HfWTi2O8 (Cmm2)
functional: SCAN
remark: doubtful: it includes the strain energy of another functional's geometry
E_form: -3.13 eV atom⁻¹